{"compound": "AlN", "system": "C_{i} defect, charge +1, spin 1/2, about Cs symmetry, nucleus: Al with 4 N at 1.84 to 1.91 Å, 1.91 Å from the atom with the most spin", "method": "HSE06", "²⁷Al C_Q [MHz]": 15.5, "quadrupole asymmetry parameter": 0.34, "net unpaired spin inside the atomic Voronoi polyhedron [electrons]": 0.000, "atomic s spin population ρ_s (PAW sphere) [electrons]": -0.001, "p contribution to the site's PAW-sphere spin magnetisation [electrons]": -0.002, "N_d↑ − N_d↓ in the atom's PAW sphere [electrons]": 0.001}
{"compound": "α-Al2O3", "space_group": "No. 167", "system": "Fe_{i} defect, charge -1, spin 1/2, about C1 symmetry, nucleus: Al with 6 O at 1.84 to 1.98 Å and 1 Fe at 2.26 Å, 2.26 Å from the atom with the most spin", "method": "DD-PBE0 on HSE06 geometries", "remark": "this charge is never the stable one", "²⁷Al C_Q [MHz]": -8.83, "net unpaired spin inside the atomic Voronoi polyhedron [electrons]": 0.003}